First-principles data

When UNiNaS3 in Cmcm, no. 63 is calculated with DFT-r2SCAN, the field gradient Vzz (Na) is 0.22 ×10²¹ V/m², the field gradient's asymmetry (Na) is 0.85, the quadrupole coupling size (Na) is 0.556 MHz, the highest NQR line (Na) is 0.309 MHz, the field gradient Vzz (Ni) is -3.93 ×10²¹ V/m² and the field gradient's asymmetry (Ni) is 0.67. When AlCu in P4/mmm, no. 123 is calculated with DFT-r2SCAN, the formation energy is -0.17 eV/atom. In experiments on AlCu (η2, C2/m), the formation enthalpy is -39.9 kJ/mol. When Zr5Sn in P-62m is calculated with DFT-r2SCAN, the states at the Fermi level per eV per atom of its element (Zr 4d) is 1.13, the states at the Fermi level per eV per atom of its element (Sn 5s) is 0.033 and the states at the Fermi level per eV per atom of its element (Sn 5p) is 0.36. When Zn8MgCa3 in R3m, no. 160 is calculated with DFT-r2SCAN, the formation energy is -0.25 eV/atom. When Hg2MgCl6 in P-1, no. 2 is calculated with r2SCAN+rVV10, the electron mass (at 31° from [1−11]) is 0.40 m_e, the electron mass (at 5° from [011]) is 0.58 m_e and the electron mass (at 35° from [11−1]) is 0.62 m_e. We ran r2SCAN+rVV10 on MnAs4S7 in C2/m, no. 12 and found that its energy above hull is 66 meV/atom, its cohesive energy is 3.36 eV/atom and its density is 3.85 g/cm³. When the 119Sn Mössbauer spectrum of Ca2Rh5SnSi2 in P4/mbm is calculated with DFT-r2SCAN, the isomer shift against CaSnO3 or SnO2 (Sn) is 1.51 mm/s, the quadrupole splitting (Sn) is -0.95 mm/s, the field gradient Vzz (Sn) is 11.4 ×10²¹ V/m² and the field gradient's asymmetry (Sn) is 0.00. We ran DFT-r2SCAN on Ta3CuAl2C in Fd-3m and found that its nearest neighbours (Ta–C) is 2.17 Å and its nearest neighbours (Cu–Al) is 2.52 Å.